Computed values

* In2AlSb3 (space group Imm2, #44), (010) slab, 6.8 Å film: DFT (PBEsol) ionization energy 4.7 eV
* hexagonal InGaO3, Ir_Ga center, 1 in 6: DFT (PBEsol) (remark: doubtful: the moment doesn't fit the electron count, so bands are partly filled on this k-mesh) net spin moment of the cell 1.5 μB, largest spin moment on one atom 0.738 μB
* Ba2CaFeO6 (space group Fm-3m): MACE-MPA-0 (machine-learned potential) longitudinal speed of sound in a polycrystal 5.330 km/s, transverse speed of sound in a polycrystal 2.845 km/s, elastic Debye temperature 387.9 K
* Mn2NiAl3 (space group P4/mmm, #123), (101) slab, 8.0 Å film: DFT (LDA) net magnetic moment 0.9 μB/atom
* Ba4TeI4 (space group C2/m, #12), (010) slab, 7.3 Å film: DFT (PBEsol) surface energy 0.4 J/m2
* ordered Sc0.25In0.25Al0.5N (space group P3m1, #156), (11-20) slab, 8.3 Å film: HSEsol electron affinity 3.0 eV
* FeIr2Rh, thin film exposing the (100) face, about 8 Å thick ({110} on the underlying tetragonal axes): DFT (PBEsol) work function 5.2 eV
* ordered GaP0.2Sb0.8 (space group Imm2, #44), (100) slab, 8.5 Å film: DFT (LDA) electron affinity 4.2 eV
* TaCr2 (space group Fd-3m, #227), Re_Ta center, 1 in 8: DFT (PBEsol) density of states within about 0.4 eV of the Fermi level 1.129 states/eV per atom
* Cs2FeNiC6N6 (space group Fm-3m), neutral N-on-C antisite, 32-atom cell, from the pure elements: r2SCAN+rVV10 formation energy 1.4 eV
* Rb2LiCrI6 (space group P-3m1), (10-10) surface, 20.5 Å film: r2SCAN+rVV10 net magnetic moment 0.3 μB/atom
* Ta4AuSiC2 (space group P-6m2), Cd substituting for Au, 1 in 4: vdW-DF-C09 (remark: doubtful: it includes the strain energy of another functional's geometry) substitution energy 0.5 eV
* LaRuIn (space group P-62m, #189), (10-10) slab, 19.3 Å film: HISS work function 2.6 eV
* Sc5Si3 (space group P63/mcm), Mo substituting for Sc (15-fold site), 1 in 20: DFT (PBEsol) density of states within about 0.4 eV of the Fermi level 0.689 states/eV per atom
* Zr2Pt2GeSi (space group R3m): DFT (r2SCAN) elastic constant C44 62.50 GPa, Poisson's ratio (Hill average) 0.315, longitudinal speed of sound in a polycrystal 5.109 km/s, transverse speed of sound in a polycrystal 2.656 km/s, elastic Debye temperature 330.1 K
* PtSbSe (space group P3m1), As substituting for Sb, 1 in 9: DFT (r2SCAN) density of states within about 0.4 eV of the Fermi level 0.415 states/eV per atom
* Y5HfN6 (space group C2/m, #12), neutral V_Y center (site 3 of 3), 36-atom cell: r2SCAN+D3(BJ)-ATM density of states within about 0.4 eV of the Fermi level 0.023 states/eV per atom
* Ca2CoPtN (space group P4/mmm, #123), neutral V_N center, 30-atom cell, from the pure elements: r2SCAN+rVV10 (remark: doubtful: it includes the strain energy of another functional's geometry) formation energy 3.3 eV
* Sc2Rh3Sn2 (space group Cm, #8): hybrid DFT (HSE06) volume 18 Å³/atom
* Ni3Cu5 (space group Fmmm, #69): PBEsol+DMFT largest lasting moment of a d shell in the paramagnet 0.245 μB, largest instantaneous moment of a d shell 0.984 μB, mass enhancement of the quasiparticles 1.753
* TiNb3Si2 (space group Fmm2, #42): PET-OMat-S (machine-learned potential) shear modulus (Hill average) 89.36 GPa, Young's modulus (Hill average) 228.2 GPa, highest zone-centre vibration of the computed cell 403.7 cm⁻¹, energy of mixing from Ti2Si and Nb2Si in the I4/mcm structure 1.495 meV/atom, Poisson's ratio (Hill average) 0.277, longitudinal speed of sound in a polycrystal 6.677 km/s
* BaTiN2 (space group P4/nmm, #129), Al_Ti center, 1 in 8: hybrid DFT (HSE06) (remark: doubtful) net spin moment of the cell 0.000 μB, largest spin moment on one atom 0.000 μB
* NbW2C3 (space group P-6m2, #187): N12 density of states within about 0.4 eV of the Fermi level 0.383 states/eV per atom
* HgZn5Se3Te3 (space group P3m1), S substituting for Se (site 2 of 3), 1 in 12: DD-RSH-CAM calculated widest gap near the Fermi level 1.524 eV, calculated gap between filled and empty levels 1.524 eV
* YScPd2 (space group P4/mmm, #123), (110) slab, 9.5 Å film: hybrid DFT (HSE06) work function 3.2 eV
* MgZn6O7 (space group Imm2, #44), neutral O_i center, 28-atom cell, from the pure elements: r2SCAN+rVV10 formation energy 1.6 eV
* V2CrMn (space group Fm-3m, #225), neutral N_i center, 32-atom cell, from the pure elements: hybrid DFT (HSE06) (remark: doubtful: it includes the strain energy of another functional's geometry) formation energy -1.3 eV
* L12 Pt3In, (311) slab, 7.2 Å film: SG4 (remark: doubtful: it includes the strain energy of another functional's geometry) surface energy 2.0 J/m2
* Cd5HgS3Se3 (space group Cm): Stillinger-Weber (force field) transverse speed of sound in a polycrystal 2.394 km/s, elastic Debye temperature 266.4 K
* RuIr3Si2 (space group Pmc21, #26), Pt_Ir center (next to 6 Ir, 2 Ru and 5 Si), 1 in 12: DFT (r2SCAN) lattice constant a 3.972 Å, lattice constant b 7.597 Å, lattice constant c 5.319 Å, mean distance from the doped site to its 13 nearest neighbours 2.744 Å, change in volume per atom 0.374 %
* MnGaAl2 (space group I4/mmm, #139): SOGGA net magnetic moment 0.5 μB/atom
* Y4Cd2MgZnAs4O4 (space group I-42m): DFT (PBEsol) volume 18 Å³/atom